First-principles data

We ran r2SCAN+SOC on the (100) Ba$_3$Sr$_2$Ca surface in Cmmm, orthorhombic (16.6-Å-thick slab) (remark: doubtful: it includes the strain energy of another functional's geometry) and found that its surface energy γ is 0.36 J m-2.
We ran PET-OMat-S (machine-learned potential) on the (10$\bar{1}$1) IrCo surface in R$\bar{3}$m, rhombohedral (6.8-Å-thick slab) and found that its surface energy γ is 2.38 J m-2.
When the (001) Co$_5$Ni$_2$ surface in C2/m, monoclinic (5.4-Å-thick slab) is calculated with r2SCAN+rVV10 (remark: doubtful: it includes the strain energy of another functional's geometry), the surface energy γ is 2.96 J m-2.
We ran HISS on the (010) Zr$_6$FeCo$_5$ surface in Cmmm, orthorhombic (6.7-Å-thick slab) (remark: doubtful: it includes the strain energy of another functional's geometry) and found that its surface energy γ is 2.18 J m-2.